Compound & Space group & System & Functional & Result \\
\hline
GaZn$_2$AgS$_4$ & - & slab cut parallel to the (100) plane, ~11 Å thick ({110} of the parent tetragonal lattice), outermost S replaced by Se & HISS+SOC & theoretical smallest direct gap 2.775 eV \\
ordered Mg$_{0.4}$Zn$_{0.6}$Se & #119 & - & r²SCAN & theoretical smallest direct gap 2.312 eV \\
YCs$_3$F$_6$ & #2 & neutral F vacancy (site 3 of 3), 30-atom simulation cell & vdW-DF-C09 & net μ$_{spin}$ per cell 1 Bohr magnetons; maximum site-projected spin moment 0.393 Bohr magnetons \\
Ti$_2$Cs$_2$Te$_3$Se & #1 & - & r²SCAN & theoretical VBM–CBM gap 0.89 eV \\
RhIrLaAs$_2$ & #67 & - & optB88-vdW & mean density of states in a window of roughly ±0.4 eV centred on E$_F$ 0.614 states/eV per atom \\
Ru$_2$YGe$_2$ & #139 & As dopant on a Ge site, 1 in every 10 substituted & GGA-PBEsol & mean density of states in a window of roughly ±0.4 eV centred on E$_F$ 0.522 states/eV per atom \\
AlGaHgS$_3$Se & #1 & - & GGA-PBEsol & hole conductivity effective mass (directional harmonic mean) 0.388 mₑ \\
ordered Ga$_{0.2}$Al$_{0.8}$Sb & #82 & neutral Sb vacancy (next to 3 Al and 1 Ga), 30-atom cell, μ$_i$ = μ$_i$(pure element) & PET-OMat-S (machine-learned potential) & E$_{form}$ 3.11 eV \\